First-principles data

formula & space group & method & enthalpy of mixing ΔH$_{mix}$ from the P2/m end members FeSeS and FeTeS [meV atom⁻¹] \\
\hline
Fe4TeSe3S4 & Cm & PBEsol & 12.95 \\